First-principles data

- (112̄0)-oriented ZnInGaO₄ surface (R3m): the study of adsorption in HSE06+D4 (starting from r2SCAN's structures) CO adsorption energy (HSE06+D4) -1.22 eV
- Mg2CdTeSe2 (Imm2), (100) surface, slab: large: the study of adsorption in HSE06+D4 (starting from r2SCAN+rVV10's structures) CO adsorption energy (HSE06+D4) -0.55 eV
- (001)-oriented ordered Ag₂Te₀.₅Se₂.₅ surface (P1̄), slab: large: the study of adsorption in HSE06+D4 (starting from r2SCAN+rVV10's structures) CO adsorption energy (HSE06+D4) -0.16 eV
- (100)-oriented kesterite Ag₂ZnSnTe₄ surface: the study of adsorption in HSE06+D4 (starting from r2SCAN's structures) CO adsorption energy (HSE06+D4) -0.48 eV
- powellite (CaMoO₄), (001)-oriented surface: the study of adsorption in HSE06+D4 (starting from r2SCAN's structures) CO adsorption energy (HSE06+D4) -0.37 eV
- (101)-oriented Zn₂GeSe₄ surface (I4̄2m): the study of adsorption in HSE06+D4 (starting from r2SCAN's structures) CO adsorption energy (HSE06+D4) -0.48 eV
- (100)-oriented Cu₂InAlTe₄ surface (I4̄): the study of adsorption in HSE06+D4 (starting from r2SCAN's structures) CO adsorption energy (HSE06+D4) -0.69 eV
- (110)-oriented Ag₂MgGeS₄ surface (I4̄): the study of adsorption in HSE06+D4 (starting from r2SCAN+rVV10's structures) CO adsorption energy (HSE06+D4) -0.79 eV
- (010)-oriented ScInTe₃ surface (Cmc2₁): the study of adsorption in HSE06+D4 (starting from r2SCAN+rVV10's structures) CO adsorption energy (HSE06+D4) -0.10 eV
- (201̄)-oriented Hf₄Zr₃N₈ surface (C2/m): the study of adsorption in HSE06+D4 (starting from r2SCAN's structures) CO adsorption energy (HSE06+D4) -1.12 eV
- Rb3Mo2Cl9 (P63/mmc), (10-10) surface: the study of adsorption in HSE06+D4 (starting from r2SCAN's structures) CO adsorption energy (HSE06+D4) -0.19 eV
- (112̄0)-oriented InVCl₃ surface (P6₃cm), slab: large: the study of adsorption in HSE06+D4 (starting from r2SCAN+rVV10's structures) CO adsorption energy (HSE06+D4) -0.17 eV